First-principles data

T2-MgAl2C2, self-trapped electron / r²SCAN (remark: no self-trapped carrier was found) / trapping energy E_trap 0.00 eV
Ca2SiS4 (calcium thiosilicate) [Pnma], Li_Ca, at (0, 0, 0) on Wyckoff site 4a, growth optimized to form this defect / r²SCAN with HSE06 band edges / formation energy at the VBM for charge state +1 0.86 eV / formation energy at the VBM for charge state 0 0.98 eV / formation energy at the VBM for charge state -1 2.08 eV
CaSeO3 (calcium selenite) [P2_1/c], (001) slab, top layer O, then Ca / r²SCAN / azimuthally averaged tensile surface stress 0.0 N/m
SmAg2Si2(112) slab [I4/mmm], top layer Si, then SmAg2 / r²SCAN / azimuthally averaged tensile surface stress 1.2 N/m
AgCu3O2 [R-3m], Sr_Ag, at the allowed chemical potentials that minimize its formation energy / r²SCAN with HSE06 band edges (remark: further charges may be stable) / formation energy at the VBM for charge state +1 0.50 eV / formation energy at the VBM for charge state 0 2.28 eV
calcium metagermanate wollastonite(01-1) slab [P-1], top layer O, then O and O, from the bulk band edges / HSE / electron affinity χ 2.90 eV
ZnAu2F8(001) slab [P2_1/c], top layer F, then F and Au / r²SCAN / calculated Eg(surface) 2.03 eV
P (elemental phosphorus) [Pmna] / r²SCAN+rVV10 / E_exf 18.5 meV Å⁻² / exfoliation energy 68 meV atom⁻¹ / E_exf (lower-energy stacking) 25.1 meV Å⁻² / monolayer ionization energy 5.19 eV / electron affinity of the monolayer 4.16 eV
NdBi2O4I [P4/mmm], Nd vacancy / r²SCAN with HSE06 band edges (remark: 4f levels left out) / trap level Et − Ev (2-/3-) 0.58 eV / trap depth Ec − Et (2-/3-) 1.46 eV
NiAs-type nickel monoselenide(0001) slab, top layer a half-occupied layer of Se, then Ni / r²SCAN / outward displacement of the outermost Se atoms relative to the slab centre -0.24 Å
BiScSe3(10-2) slab [P2_1/m], top layer Se, then BiSe, Sc and Se, from the bulk band edges / r²SCAN+rVV10 / VBM depth below vacuum 5.71 eV
LaMg4Pd(100) slab [Pmma], top layer Mg, then Mg and Mg / r²SCAN / workfunction 3.47 eV
Li4Ga3Si3O12Br sodalite(110) slab, top layer a half-occupied layer of Li2Br, then O / r²SCAN / outward displacement of the outermost Br atoms relative to the slab centre -0.05 Å
MgSiAsP [I212121], O on P's site, in the growth that favours it most / r²SCAN with HSE06 band edges / midgap formation energy 2.37 eV
PdSeO3 [C2/m], Cl on O's site, site 4i at 0.11 0 0.87, in equilibrium with the phases into which the crystal would decompose / r²SCAN+rVV10 with HSE06 band edges (remark: further charges may be stable) / formation energy at the VBM for charge state +1 0.84 eV / formation energy at the VBM for charge state 0 2.03 eV
rhombohedral perovskite lanthanum aluminium oxide, (Si_Al–Hf_Al) defect complex / HSE / net magnetic moment of the defect with charge +2 0 Bohr magnetons